Simulation summary

When Ge-site Ta (Ta_Ge) in cristobalite-like germanium diselenide [I-42d, tetragonal] is calculated with r²SCAN+rVV10, the minimum Ta–Se interatomic distance in charge state +1 is 2.42 Å, the Ta displacement from the ideal lattice site, charge state +1 is 0.02 Å, the minimum Ta–Se interatomic distance in charge state 0 is 2.44 Å, the Ta displacement from the ideal lattice site, charge state 0 is 0.01 Å, the minimum Ta–Se interatomic distance in charge state -1 is 2.46 Å and the Ta displacement from the ideal lattice site, charge state -1 is 0.37 Å.